{"compound": "LaI3", "space_group": "Cmcm", "method": "r2SCAN", "electronic part of the relative permittivity at the r²SCAN level": 5.05}
{"compound": "Ba2Lu2O5", "space_group": "Pbam", "method": "r2SCAN", "electronic part of the relative permittivity at the r²SCAN level": 3.91}
{"compound": "RbBiF6 (rubidium hexafluorobismuthate)", "space_group": "R-3", "method": "r2SCAN", "electronic part of the relative permittivity at the r²SCAN level": 2.29}
{"compound": "Cs2TlTaS4", "space_group": "Aem2", "method": "r2SCAN", "electronic part of the relative permittivity at the r²SCAN level": 4.21}
{"compound": "KAsO3 (potassium metaarsenate)", "space_group": "P212121", "method": "r2SCAN", "electronic part of the relative permittivity at the r²SCAN level": 2.44}
{"compound": "NaLiSO4 (sodium lithium sulfate)", "space_group": "I-4", "method": "r2SCAN", "electronic part of the relative permittivity at the r²SCAN level": 2.16}
{"compound": "Cs2PtAs2", "space_group": "Cmcm", "method": "r2SCAN", "electronic part of the relative permittivity at the r²SCAN level": 7.14}
{"compound": "Li4SbS2Br3", "space_group": "P21/m", "method": "r2SCAN", "electronic part of the relative permittivity at the r²SCAN level": 4.94}
{"compound": "RbBi2F7", "space_group": "P-3m1", "method": "r2SCAN", "electronic part of the relative permittivity at the r²SCAN level": 2.99}
{"compound": "Rb2Ba(O2)2", "space_group": "I-42d", "method": "r2SCAN", "electronic part of the relative permittivity at the r²SCAN level": 2.66}
{"compound": "NaAuF4", "space_group": "I4/mcm", "method": "r2SCAN", "electronic part of the relative permittivity at the r²SCAN level": 2.48}
{"compound": "diaspore-type gallium oxide hydroxide", "method": "r2SCAN", "electronic part of the relative permittivity at the r²SCAN level": 3.48}
{"compound": "AgReO4 (silver(I) perrhenate)", "space_group": "C2/m", "method": "r2SCAN", "electronic part of the relative permittivity at the r²SCAN level": 3.69}
{"compound": "LaSeI", "space_group": "R-3m", "method": "r2SCAN", "electronic part of the relative permittivity at the r²SCAN level": 4.85}
{"compound": "distorted perovskite strontium hafnium sulfide", "method": "r2SCAN", "electronic part of the relative permittivity at the r²SCAN level": 7.35}
{"compound": "TlCu3S2", "space_group": "P-3m1", "method": "r2SCAN", "electronic part of the relative permittivity at the r²SCAN level": 6.67}
{"compound": "TlLaO2", "space_group": "R-3m", "method": "r2SCAN", "electronic part of the relative permittivity at the r²SCAN level": 5.95}
{"compound": "SrCu2O2", "space_group": "I41/amd", "method": "r2SCAN", "electronic part of the relative permittivity at the r²SCAN level": 5.57}
{"compound": "Si2O3(SO4)", "space_group": "C2", "method": "r2SCAN", "electronic part of the relative permittivity at the r²SCAN level": 2.31}
{"compound": "BN", "space_group": "P63/mmc", "method": "r2SCAN", "electronic part of the relative permittivity at the r²SCAN level": 3.70, "observed": "electronic permittivity 4.95 (hexagonal, in the basal plane, 300 K)"}
{"compound": "KAu3S2", "space_group": "P-3m1", "method": "r2SCAN", "electronic part of the relative permittivity at the r²SCAN level": 6.39}
{"compound": "HeAl2F6", "space_group": "Fd-3m", "method": "r2SCAN", "electronic part of the relative permittivity at the r²SCAN level": 1.72}
{"compound": "Rb2CuInCl6", "space_group": "Fm-3m", "method": "r2SCAN", "electronic part of the relative permittivity at the r²SCAN level": 5.09}
{"compound": "BaBi2O6", "space_group": "P-31m", "method": "r2SCAN", "electronic part of the relative permittivity at the r²SCAN level": 3.97}